First-principles data

Crystal; Symmetry; Method; Energy of formation [eV/atom]; experimental value
SnSe9; C2; DFT (PBE); -0.04; -
Ti₂AcLaO₆; R32; DFT (r2SCAN); -3.50; -
Bi₃Mg₂Li₅; Imm2; hybrid DFT (HSE06); -0.57; -
OsSeI; P21/c; optB86b-vdW; 0.26; -
BaBeSiO4; Cm; PBE0; -3.06; -
boron fluoride oxide; Cmc2₁; r2SCAN+rVV10; -2.75; B3O3F3 (phase not stated): formation enthalpy -2454 kJ/mol (298.15 K, solution calorimetry)
BaNi3O6; Cmcm; r2SCAN+U; -1.41; -
CuInO₅As; C2/c; DFT (r2SCAN); -1.34; -
Lu2HfO4S; Cmcm; DFT (r2SCAN); -3.49; -
KTlOF2; P4/mmm; DFT (r2SCAN); -1.91; -
PuBaCs₂O₆; Fm3̄m; DFT (r2SCAN); -2.31; -
RbF₂; I4/mmm; DFT (r2SCAN); -2.04; -
Bi4Ti3O12; Fmm2; r2SCAN+rVV10; -2.34; -
K3AgO; Pm-3m; DFT (r2SCAN); -0.64; -
Zr₂PbBaO₆; R3; hybrid DFT (HSE06); -2.97; -
RbS; P6̄2m; r2SCAN+rVV10; -1.10; -
SrMn4O8; I4/m; r2SCAN+U; -2.13; -
(C₂H₃N)₂(Br₂); C2/m; r2SCAN+D4; 0.00; -
Cd₂CeF₈; I4̄2m; DFT (r2SCAN); -3.15; -
tetragonal calcium titanium oxide perovskite; -; hybrid DFT (HSE06); -3.26; CaTiO3 (Pnma): formation enthalpy -1660.6 kJ/mol, or -3.4422 eV/atom (298 K)
Co₂NaF₆; P1; r2SCAN+U; -2.41; -
CdPd₂La₂; P4/mbm; DFT (r2SCAN); -0.80; -
BaSr3CuO5; Cmcm; DFT (r2SCAN); -2.49; -
Sb₄Si₃S₁₂; R3; DFT (r2SCAN); -0.42; -